With PBEsol, we obtain for monoclinic Ba₂BiO₆Sb a formation energy per atom of -2.11 eV/atom.
With r2SCAN, we obtain for D019 Al₃Ti a unit-cell parameter a of 5.531 Å and a lattice constant c of 4.712 Å.
With MACE-MPA-0+D3(BJ) (machine-learned potential), we obtain for AgAsO₄Zn [I4̄] (remark: without LO-TO splitting) a top zone-centre optical mode of 789 cm^-1.
Calculations on O at the N position (site 6 of 8) in Al₂N₈Si₃Zn₃ [Pm] (1 in 16) with r2SCAN yield a unit-cell parameter a of 5.682 Å, a unit-cell edge length b of 3.028 Å, a lattice constant c of 10.17 Å, a mean dopant–neighbour distance over the 3 closest atoms of 1.944 Å and a ΔV/V (per-atom volumes) of 2.918 %.
With HSE06, we obtain for a Fe₄Pd₂Pt₃(100) slab [C2/m] (8.0 Å film) (remark: doubtful: it includes the strain energy of another functional's geometry) a surface energy per unit area of 1.81 J/m^2.
Calculations on HfNbO₈Ti₂ [Cmmm] with HSE06 (remark: doubtful: it includes the strain energy of another functional's geometry) yield a formation energy per atom of -3.12 eV/atom.
Calculations on Al₃LaNi₂ [P6/mmm] with r2SCAN yield a near-Fermi-level density of states (DOS, window half-width ≈ 0.4 eV) of 0.625 states/eV per atom.
Calculations on a neutral Au vacancy (next to 4 Bi, 3 In and 1 Sb) in Au4In4Bi3Sb [Cm] (36-atom cell) with PBEsol yield a near-Fermi-level density of states (DOS, window half-width ≈ 0.4 eV) of 0.436 states/eV per atom.